We ran TASK on near-interface oxygen vacancy in a-HfO2/a-In3GaZn2O8 (4.0 Å deep in the a-In3GaZn2O8 layer measured from interface 1, bonded to 3 In and 1 Zn) (remark: one site in one model; shallow levels aren't counted; the defect moves or rebonds away from this site; a lower structure may be missing) and found that its most stable defect charge state with the Fermi energy at the amorphous In3GaZn2O8 valence-band edge is 2 e and its defect charge state with the Fermi level at the conduction band edge of amorphous In3GaZn2O8 is 0.00 e.